DFT results

| Compound | Space group | System | Functional | Result |
|---|---|---|---|---|
| TaIrNi2 | P4/mmm | - | DFT-r2SCAN | crystallographic density Dx 15.60 g cm⁻³; average nearest-neighbor distance ⟨dNN⟩ 2.631 angstrom; lattice parameter a 3.721 angstrom; c lattice constant 3.773 angstrom; average Ir-site bond length (12 nearest neighbors) 2.643 angstrom |
| SbB3N4 | Cm | - | DFT-r2SCAN | cell volume per atom 9.9 Å3/atom |
| Fe2Co9Pd | P3m1 | -2% axial strain in the [0001] direction | DFT-PBEsol | maximum site-projected spin moment 2.501 Bohr magnetons; strain energy 4.699 meV per atom; axial stress under uniaxial loading (tensile positive) -7.134 GPa |
| RbKSe5 | Cm | - | DFT-PBEsol | lattice parameter a 10.52 angstrom; cell parameter along the b axis 8.376 angstrom; c lattice constant 5.139 angstrom; crystallographic density Dx 4.300 g cm⁻³; average nearest-neighbor distance ⟨dNN⟩ 2.709 angstrom; angle between the a and c axes of the conventional cell 117.6 ° |